With PET-OMat-S (machine-learned potential), we obtain for Fe2Ni3Pd4 (C2/m) a shear modulus (Hill average) of 69.76 GPa, a Young's modulus (Hill average) of 177.1 GPa, a Poisson's ratio (Hill average) of 0.269, a longitudinal speed of sound in a polycrystal of 4.700 km/s, a transverse speed of sound in a polycrystal of 2.641 km/s and an elastic Debye temperature of 370.6 K. Calculations on TlCuSe (P63/mmc) with WC (remark: doubtful: differences from other cells or methods may come from unequal k-meshes, smearings or other settings) yield a shear modulus (Hill average) of 16.96 GPa, a Young's modulus (Hill average) of 45.50 GPa, an elastic constant C11 of 90.09 GPa, an elastic constant C12 of 62.78 GPa, an elastic constant C13 of 29.43 GPa and an elastic constant C33 of 48.73 GPa. With PET-OMat-S (machine-learned potential), we obtain for Nb4RuAlC2 (P-6m2) a shear modulus (Hill average) of 95.27 GPa, a Young's modulus (Hill average) of 245.8 GPa, an elastic constant C11 of 337.7 GPa, an elastic constant C12 of 114.5 GPa, an elastic constant C13 of 132.8 GPa and an elastic constant C33 of 320.5 GPa. With MACE-MPA-0 (machine-learned potential), we obtain for MoAu8 (I4/mmm) (remark: doubtful: it relaxed to a cell whose proportions differ from the given one's by over 8%) a shear modulus (Hill average) of 26.17 GPa, a Young's modulus (Hill average) of 73.82 GPa, an elastic constant C11 of 170.0 GPa, an elastic constant C12 of 112.4 GPa, an elastic constant C13 of 126.7 GPa and an elastic constant C33 of 162.4 GPa. With PET-MAD-S 1.6 (machine-learned potential), we obtain for K2NaZnF6 (I4/m) (remark: doubtful) a shear modulus (Hill average) of 24.02 GPa, a Young's modulus (Hill average) of 61.89 GPa, an elastic constant C11 of 79.40 GPa, an elastic constant C12 of 40.07 GPa, an elastic constant C13 of 26.91 GPa and an elastic constant C33 of 92.20 GPa. With MACE-MPA-0 (machine-learned potential), we obtain for A15 Nb3Ir a shear modulus (Hill average) of 87.89 GPa, a Young's modulus (Hill average) of 230.3 GPa, an elastic constant C11 of 349.7 GPa, an elastic constant C12 of 128.9 GPa, an elastic constant C44 of 75.43 GPa and a Poisson's ratio (Hill average) of 0.310. With DFT-HSE06, we obtain for TaFe4Au (F-43m) (remark: doubtful) a shear modulus (Hill average) of 71.57 GPa, a Young's modulus (Hill average) of 187.8 GPa, an elastic constant C11 of 241.5 GPa, an elastic constant C12 of 129.4 GPa, an elastic constant C44 of 84.29 GPa and a Poisson's ratio (Hill average) of 0.312. With MACE-MPA-0 (machine-learned potential), we obtain for Pt6InAl (P4/mmm) a shear modulus (Hill average) of 64.98 GPa, a Young's modulus (Hill average) of 176.3 GPa, an elastic constant C11 of 256.5 GPa, an elastic constant C12 of 179.3 GPa, an elastic constant C13 of 175.3 GPa and an elastic constant C33 of 266.8 GPa. With DFT-r2SCAN, we obtain for Ir2AlGa (Fm-3m) a shear modulus (Hill average) of 74.43 GPa, a Young's modulus (Hill average) of 203.3 GPa, an elastic constant C11 of 303.6 GPa, an elastic constant C12 of 226.6 GPa, an elastic constant C44 of 115.5 GPa and a Poisson's ratio (Hill average) of 0.366. With DFT-r2SCAN, we obtain for In6N2P3As (P3m1) a shear modulus (Hill average) of 32.23 GPa, a Young's modulus (Hill average) of 84.82 GPa, an elastic constant C11 of 117.3 GPa, an elastic constant C12 of 56.94 GPa, an elastic constant C13 of 47.87 GPa and an elastic constant C33 of 152.9 GPa. Calculations on FePd2 (Pnma) with PET-OMat-S (machine-learned potential) yield a shear modulus (Hill average) of 47.79 GPa, a Young's modulus (Hill average) of 129.3 GPa, a Poisson's ratio (Hill average) of 0.353, a longitudinal speed of sound in a polycrystal of 4.530 km/s, a transverse speed of sound in a polycrystal of 2.159 km/s and an elastic Debye temperature of 296.4 K. With PET-OMat-S (machine-learned potential), we obtain for NbPd4Au3 (I4/mmm) a shear modulus (Hill average) of 51.80 GPa, a Young's modulus (Hill average) of 139.9 GPa, a highest zone-centre vibration of the computed cell of 193.8 cm⁻¹, a Poisson's ratio (Hill average) of 0.351, a longitudinal speed of sound in a polycrystal of 4.019 km/s and a transverse speed of sound in a polycrystal of 1.928 km/s.